DFT results

GGA-PBEsol predicts that GaAl3P2As2 (P3m1) has an energy of formation of -0.46 eV per atom.
GGA-PBE predicts that GaInSiGeO7 (P1) has a density of 5.034 g/cm³, a mean distance to the nearest neighbour of 1.766 Å, a lattice constant a of 4.887 Å, a lattice constant b of 5.278 Å, a lattice constant c of 5.424 Å and a mean distance from the Ga site to its 6 nearest neighbours of 2.058 Å.
HSE06@PBE predicts that InGaS₂ (R3m, rhombohedral) (lattice fixed to that of InGaSe₂) has a computed smallest direct gap of 1.035 eV.
PBE+U predicts that CdZnMnO₄ (P4₁22, tetragonal) has a lattice constant a of 6.250 Å and a lattice constant c of 8.627 Å.
PW91 gives SnSiGe₂ (C2/m, monoclinic) (under biaxial strain of +1% in the (001) plane) a computed band gap of 0.00 eV.
MACE-MPA-0 (machine-learned potential) predicts that Mg2Cu3O5 (I-4m2) has a volume of 11.9 Å³ per atom.
GGA-PBEsol gives ilmenite-type MnSnO₃ ([11̄00] axis strained uniaxially by -0.75%) a largest spin moment on one atom of 4.303 μB, an energy relative to the unstrained cell of 0.361 meV/atom and a uniaxial stress, positive in tension of -1.273 GPa.
GGA-PBE predicts that Rb₂NaBiCl₆ (P4/mmm, tetragonal) (under biaxial strain of +2% in the (001) plane) has a computed smallest direct gap of 1.579 eV.